| formula | symmetry | functional | frequency-pressure slope of the highest phonon mode [cm-1/GPa] | Grüneisen parameter γ$_i$ of the highest-wavenumber mode | minimum phonon Gruneisen parameter with a low-frequency cutoff of 50 cm-1 | B [GPa] | experiment |
|---|---|---|---|---|---|---|---|
| Al1 C1 Ti2 | R$\bar{3}$m, #166 | r2SCAN | 4.2 | 0.91 | 0.74 | 142 | Al1 C1 Ti2 (P63/mmc): bulk modulus = 139.6 GPa (polycrystal, 298 K, resonant ultrasound spectroscopy) |
| Ba3 Mo1 Nb2 O9 | P$\bar{3}$m1, #164 | r²SCAN+U | 5.9 | 1.38 | 0.38 | 171 | - |
| 1T-chromium diselenide | - | r²SCAN+rVV10 | 6.2 | 1.11 | 0.7 | 46 | - |
| Fe1 Ge3 La1 | I4mm, #107 | r2SCAN | 5.2 | 1.54 | 0.8 | 86 | - |